| formula | space group | system | theory | remark | result |
|---|---|---|---|---|---|
| Co$_{3}$IrAl$_{4}$ | Im-3m | - | PBEsol | - | volume 11.9 Å³/atom |
| SrAgVTe$_{3}$ | P2$_{1}$/m | (100) face, slab thickness = 7.6 Å | LDA | doubtful: it includes the strain energy of another functional's geometry | surface energy 0.54 J/m2 |
| rock-salt hafnium carbide | - | neutral nitrogen in an interstitial position (N$_{i}$), 54 atoms per supercell | r²SCAN | - | density of states within about 0.4 eV of the Fermi level 0.153 states/eV per atom |
| In$_{2}$GaP$_{2}$Sb | Imm2 | - | PBEsol | - | longitudinal speed of sound in a polycrystal 4.534 km/s; transverse speed of sound in a polycrystal 2.518 km/s; elastic Debye temperature 281.0 K |
| YCuOSe | P4/nmm | (100) face, slab thickness = 5.8 Å | PBEsol | - | surface energy 1.00 J/m2 |
| Sc8RuCu2 | C2/m | (110) surface, 8.9 Å film | r2SCAN+SOC | - | surface energy 1.57 J/m2 |
| Ni$_{2}$Cu$_{7}$ | P-62m | - | PBEsol | - | density of states within about 0.4 eV of the Fermi level 0.677 states/eV per atom; shear modulus (Hill average) 48.97 GPa; Young's modulus (Hill average) 134.6 GPa; elastic constant C11 283.3 GPa; elastic constant C12 143.2 GPa; elastic constant C13 111.9 GPa |
| YScSb$_{2}$ | P-3m1 | - | PBEsol | - | elastic Debye temperature 284.9 K |
| Zr$_{6}$CoAs$_{2}$ | P31m | neutral boron in an interstitial position (B$_{i}$), 27 atoms per supercell | optB86b-vdW | - | density of states within about 0.4 eV of the Fermi level 0.745 states/eV per atom |
| LaScRhSi2 | I-4m2 | (100) surface, 6.2 Å film | PBEsol | - | density of states within about 0.2 eV of the Fermi level 0.657 states/eV per atom |
| PdCu$_{4}$In | F-43m | - | AM05 | - | density of states within about 0.4 eV of the Fermi level 0.360 states/eV per atom |
| MgTe2 | Pnnm | (010) surface, 7.0 Å film | HISS+SOC | - | calculated band gap 1.71 eV |
| InAl6P7 | I-4m2 | neutral P vacancy (site 3 of 4), 28-atom cell, from the pure elements | r2SCAN+D3(BJ) | - | formation energy 4.62 eV |
| HfPd$_{2}$Sn | - | (110)-oriented film, ca. 9 Å thick, outermost hafnium exchanged for magnesium | HSEsol | - | density of states within about 0.2 eV of the Fermi level 0.408 states/eV per atom |
| K$_{2}$BaThS$_{4}$ | P2/m | neutral krypton in an interstitial position (Kr$_{i}$), 32-atom supercell, referenced to the pure elements | OFR2 | doubtful: it includes the strain energy of another functional's geometry | formation energy 1.58 eV |
| PtSeTe | P21/m | P substituting for Te, 12.5% P | optB88-vdW | - | density of states within about 0.4 eV of the Fermi level 0.296 states/eV per atom |
| CrMnRh$_{4}$Al$_{2}$ | P4/mmm | nickel substitutional on chromium (Ni$_{Cr}$), site fraction 1/4 | r²SCAN | - | lattice constant a 4.229 Å; lattice constant c 6.009 Å; mean distance from the doped site to its 8 nearest neighbours 2.574 Å; change in volume per atom -0.500 % |
| Pd$_{6}$SnTe$_{2}$ | P-62m | (10-10) face, slab thickness = 19.3 Å | LDA | - | density of states within about 0.2 eV of the Fermi level 0.451 states/eV per atom |
| Sr$_{2}$Ag$_{3}$AlSn$_{4}$ | P-4m2 | neutral vacancy on the silver sublattice (V$_{Ag}$) (5-fold site), 30-atom supercell, referenced to the pure elements | PBEsol | - | formation energy 0.55 eV |
| B20 nickel monosilicide | P2$_{1}$3 | hafnium substitutional on nickel (Hf$_{Ni}$), site fraction 1/16 | HSE06 | - | substitution energy 0.81 eV |
| TiSiC$_{2}$ | P3m1 | - | PBEsol | - | calculated smallest direct gap 1.036 eV |
| Rh$_{2}$Pt | I4/mmm | - | MACE-MPA-0 (machine-learned potential) | - | shear modulus (Hill average) 117.5 GPa; Young's modulus (Hill average) 308.0 GPa; elastic constant C11 449.3 GPa; elastic constant C12 151.6 GPa; elastic constant C13 216.6 GPa; elastic constant C33 377.6 GPa |
| LiLuTe$_{2}$ | P-3m1 | - | HSE06 | - | volume 27.6 Å³/atom |
| Ti$_{3}$PdAl$_{2}$ | Cmmm | (100) face, slab thickness = 3.8 Å | r²SCAN | - | surface energy 1.90 J/m2 |
| Pt$_{5}$S$_{8}$Se$_{2}$ | P-3m1 | antimony substitutional on selenium (Sb$_{Se}$), site fraction 1/6 | rev-vdW-DF2 | doubtful: it includes the strain energy of another functional's geometry | substitution energy 0.76 eV |
| Hf3Se | Cmcm | (110) surface, 10.1 Å film | PBEsol | - | work function 3.62 eV |
| LaRhPdGa$_{2}$ | P4/nmm | (100) face, slab thickness = 6.5 Å | PET-OMat-S (machine-learned potential) | - | surface energy 1.08 J/m2 |
| InSb$_{2}$Se | P-1 | (010) face, slab thickness = 7.0 Å | sX-LDA | - | calculated band gap 1.24 eV |
| HfTi$_{3}$N | Pmn2$_{1}$ | neutral hafnium self-interstitial (Hf$_{i}$), 30-atom supercell, referenced to the pure elements | PBEsol | - | formation energy 3.19 eV |
| CaCu$_{2}$GeSe$_{4}$ | I-42m | (100) face, slab thickness = 12.2 Å | HSE06 | - | ionization energy 5.57 eV |
| HfPdNiAl | P-3m1 | - | r2SCAN+rVV10 | - | density of states within about 0.2 eV of the Fermi level 0.512 states/eV per atom |
| V$_{3}$CrSnTe$_{8}$ | R3m | neutral vacancy on the tellurium sublattice (v$_{Te}$) (next to 1 Cr, 1 Sn and 2 V), 26 atoms per supercell | r²SCAN | - | density of states within about 0.4 eV of the Fermi level 0.314 states/eV per atom; spin polarisation near the Fermi level 75.90 %; net spin moment of the cell 17.91 μB; largest spin moment on one atom 3.458 μB |